Relaxed structures from a DFT study of one impact of a neutral 50 eV Ar atom on bare Si0.5Ge0.5(100), with buckled dimers (p(2×2)); on a line that passes 1.65 Å from Ge at the top and 1.99 Å from Ge 1.5 Å below the top

They can include metastable forms, forms that only their symmetry keeps from distorting, and reference structures, such as a clean host or a free molecule. Many lattices were held, and may come from another functional. Learned potentials proposed many of the starting structures, and made any amorphous part.

A slab after an impact (56 Ge, 32 H and 56 Si atoms), relaxed in r2SCAN with the first 64 atoms held:
144
Lattice="11.0667 11.0667 0 -11.0667 11.0667 0 0 0 23.5" pbc="T T F"
H -0.809 1.954 2.036
H 0.807 3.582 2.037
H -3.584 4.721 2.046
H 1.93 4.685 2.029
H -1.934 6.326 2.044
H 3.584 6.371 2
H -6.343 7.488 2.036
H -0.83 7.505 2.044
H 4.724 7.489 2.036
H -4.725 9.119 2.042
H 0.831 9.102 2.049
H 6.342 9.119 2.042
H -9.139 10.234 2.016
H -3.599 10.225 2.018
H 1.928 10.234 2.016
H 7.467 10.225 2.018
H -7.469 11.909 2.015
H -1.946 11.907 2.006
H 3.598 11.909 2.015
H 9.121 11.907 2.006
H -6.363 12.983 2.021
H -0.809 13.021 2.036
H 4.704 12.983 2.021
H 0.807 14.649 2.037
H -4.695 14.666 2.016
H 6.372 14.666 2.016
H -3.584 15.788 2.046
H 1.93 15.752 2.029
H -1.934 17.393 2.044
H 3.584 17.437 2
H -0.83 18.571 2.044
H 0.831 20.168 2.049
Si 0 2.767 2.959
Si -2.767 5.533 2.959
Ge 2.767 5.533 2.959
Si -5.533 8.3 2.959
Si 0 8.3 2.959
Si 5.533 8.3 2.959
Ge -8.3 11.067 2.959
Ge -2.767 11.067 2.959
Ge 2.767 11.067 2.959
Ge 8.3 11.067 2.959
Ge -5.533 13.833 2.959
Si 0 13.833 2.959
Ge 5.533 13.833 2.959
Si -2.767 16.6 2.959
Ge 2.767 16.6 2.959
Si 0 19.367 2.959
Si 1.383 1.383 4.343
Ge -1.383 4.15 4.343
Si 4.15 4.15 4.343
Si -4.15 6.917 4.343
Si 1.383 6.917 4.343
Si 6.917 6.917 4.343
Ge -6.917 9.683 4.343
Ge -1.383 9.683 4.343
Ge 4.15 9.683 4.343
Ge 9.683 9.683 4.343
Ge -4.15 12.45 4.343
Si 1.383 12.45 4.343
Ge 6.917 12.45 4.343
Ge -1.383 15.217 4.343
Si 4.15 15.217 4.343
Si 1.383 17.983 4.343
Si 2.726 2.791 5.725
Si 0.058 5.514 5.687
Ge 5.534 5.554 5.69
Si -2.797 8.294 5.663
Ge 2.731 8.305 5.721
Si 8.247 8.32 5.676
Si -5.47 11.013 5.707
Si 5.543 11.062 5.712
Si 2.712 13.888 5.668
Ge 5.568 16.542 5.697
Si 0.041 16.585 5.697
Ge -8.295 8.3 5.798
Ge -11.041 11.088 5.771
Ge -0.034 11.126 5.769
Ge -2.768 13.817 5.824
Ge 8.339 13.785 5.779
Ge -1.388 6.92 6.955
Ge 4.111 12.485 6.974
Ge -6.71 12.576 6.982
Ge -1.389 18.002 6.96
Si -4.094 4.139 7.083
Si 1.342 4.142 7.137
Ge 4.201 6.979 7.144
Si 1.374 9.724 7.05
Si 1.324 15.185 7.136
Si -4.085 15.362 7.073
Ge -4.164 9.589 7.172
Ge 6.892 9.676 7.164
Si -9.621 9.766 7.173
Si 9.697 12.417 7.192
Ge 4.171 17.878 7.19
Si -1.423 12.431 7.268
Si -2.736 5.559 8.328
Si 2.75 11.084 8.327
Ge -0.061 8.37 8.383
Ge 5.552 13.83 8.433
Si -2.786 16.736 8.39
Ge -0.011 19.396 8.354
Si -0.102 2.803 8.498
Ge 2.707 5.635 8.487
Ge -5.555 14.154 8.503
Si -5.37 8.023 8.602
Si 5.537 8.318 8.636
Ge 8.334 11.036 8.634
Si 0 13.784 8.566
Ge 2.711 16.513 8.633
Ge -2.816 10.999 8.7
Si -8.977 11.037 9.112
Si -6.695 11.425 9.065
Si -7.153 9.235 9.41
Ge -1.501 4.199 9.802
Si 4.022 9.747 9.793
Si 1.455 12.363 9.824
Si -3.937 6.73 9.931
Ge 1.351 7.11 9.874
Ge -1.542 15.186 9.875
Si -4.12 17.938 9.914
Si -1.373 20.58 9.902
Ge -4.572 12.284 10.02
Ge 1.245 18.006 9.967
Ge 4.038 4.416 10.125
Si -1.488 9.442 10.072
Ge 6.989 12.534 10.07
Ge 4.056 15.022 10.083
Si 1.148 1.889 10.229
Si 0.611 10.31 10.549
Si 4.842 11.753 10.615
Si 6.226 15.767 10.638
Ge -3.851 14.552 10.669
Si -0.925 17.337 10.675
Si -10.628 10.763 10.775
Si -0.251 5.808 11.092
Ge -8.844 8.995 11.067
Ge 1.658 4.114 11.249
Ge 2.352 8.851 11.404
Ge -3.104 3.244 11.531
Ge 3.096 13.207 11.528
Si -5.198 16.407 11.465
Ge -2.471 19 11.458
Ge -2.223 7.578 11.57

A slab after an impact (56 Ge, 32 H and 56 Si atoms), relaxed in r2SCAN with the first 64 atoms held:
144
Lattice="11.0667 11.0667 0 -11.0667 11.0667 0 0 0 23.5" pbc="T T F"
H -0.809 1.954 2.036
H 0.807 3.582 2.037
H -3.584 4.721 2.046
H 1.93 4.685 2.029
H -1.934 6.326 2.044
H 3.584 6.371 2
H -6.343 7.488 2.036
H -0.83 7.505 2.044
H 4.724 7.489 2.036
H -4.725 9.119 2.042
H 0.831 9.102 2.049
H 6.342 9.119 2.042
H -9.139 10.234 2.016
H -3.599 10.225 2.018
H 1.928 10.234 2.016
H 7.467 10.225 2.018
H -7.469 11.909 2.015
H -1.946 11.907 2.006
H 3.598 11.909 2.015
H 9.121 11.907 2.006
H -6.363 12.983 2.021
H -0.809 13.021 2.036
H 4.704 12.983 2.021
H 0.807 14.649 2.037
H -4.695 14.666 2.016
H 6.372 14.666 2.016
H -3.584 15.788 2.046
H 1.93 15.752 2.029
H -1.934 17.393 2.044
H 3.584 17.437 2
H -0.83 18.571 2.044
H 0.831 20.168 2.049
Si 0 2.767 2.959
Si -2.767 5.533 2.959
Ge 2.767 5.533 2.959
Si -5.533 8.3 2.959
Si 0 8.3 2.959
Si 5.533 8.3 2.959
Ge -8.3 11.067 2.959
Ge -2.767 11.067 2.959
Ge 2.767 11.067 2.959
Ge 8.3 11.067 2.959
Ge -5.533 13.833 2.959
Si 0 13.833 2.959
Ge 5.533 13.833 2.959
Si -2.767 16.6 2.959
Ge 2.767 16.6 2.959
Si 0 19.367 2.959
Si 1.383 1.383 4.343
Ge -1.383 4.15 4.343
Si 4.15 4.15 4.343
Si -4.15 6.917 4.343
Si 1.383 6.917 4.343
Si 6.917 6.917 4.343
Ge -6.917 9.683 4.343
Ge -1.383 9.683 4.343
Ge 4.15 9.683 4.343
Ge 9.683 9.683 4.343
Ge -4.15 12.45 4.343
Si 1.383 12.45 4.343
Ge 6.917 12.45 4.343
Ge -1.383 15.217 4.343
Si 4.15 15.217 4.343
Si 1.383 17.983 4.343
Si 2.699 2.833 5.698
Ge -5.469 5.475 5.738
Si 0.04 5.541 5.691
Si -2.814 8.326 5.67
Ge 2.74 8.303 5.728
Si 8.243 8.336 5.666
Ge -11.041 11.054 5.749
Si 5.54 11.074 5.703
Si 2.717 13.899 5.661
Ge -5.534 16.591 5.724
Si 0.055 16.586 5.697
Ge 2.85 19.24 5.704
Ge -2.683 2.704 5.792
Si -5.57 11.055 5.785
Ge -0.031 11.137 5.767
Ge -2.765 13.804 5.857
Ge -1.488 17.911 6.916
Si 1.269 20.447 6.903
Ge -1.436 6.912 6.968
Si 1.36 9.715 7.042
Ge -7.281 12.243 7.05
Ge 4.089 12.472 6.961
Si -4.073 4.099 7.105
Si 1.404 4.222 7.121
Ge 6.946 9.75 7.148
Si 1.382 15.233 7.141
Si -1.237 1.39 7.217
Ge 4.247 7.009 7.154
Ge -4.095 9.729 7.178
Si -4.213 15.201 7.151
Ge -6.793 6.899 7.254
Si -1.364 12.464 7.299
Si 2.729 11.082 8.321
Si -2.857 16.646 8.337
Si -2.744 5.526 8.389
Ge -0.054 8.344 8.353
Ge 5.524 13.8 8.421
Ge -0.126 19.242 8.409
Si 0.157 2.798 8.529
Ge 2.83 5.638 8.524
Si -8.711 10.596 8.472
Si -5.384 8.333 8.64
Si 5.587 8.4 8.594
Ge 8.41 11.115 8.612
Si 0.065 13.859 8.573
Ge 2.816 16.559 8.628
Ge -2.742 11.1 8.785
Ge -5.211 14.286 9.199
Si -7.02 12.383 9.407
Si -6.852 9.9 9.691
Ge -1.361 4.186 9.8
Ge 1.456 7.159 9.811
Si 4.084 9.819 9.758
Si 1.526 12.45 9.846
Ge -1.408 15.399 9.781
Si -3.93 18.129 9.804
Si -1.203 20.77 9.875
Si -3.914 6.904 9.953
Si -1.369 9.49 10.038
Ge 1.549 18.162 10.014
Ge 7.067 12.594 10.072
Ge 4.162 15.083 10.067
Si 1.705 1.944 10.181
Si -10.189 10.816 10.328
Ge 3.875 4.539 10.465
Si 0.705 10.391 10.536
Si -4.757 4.857 10.624
Si 4.92 11.827 10.585
Ge -4.313 12.171 10.562
Si -0.642 17.541 10.571
Si -4.927 16.26 10.83
Si -0.073 5.793 10.993
Ge -3.329 14.484 11.139
Ge -8.608 9.142 11.159
Ge 2.425 8.902 11.355
Ge -2.269 19.133 11.449
Ge -3.051 3.333 11.498
Ge 3.183 13.285 11.531
Ge -2.079 7.617 11.57
Ge 1.723 3.939 11.725
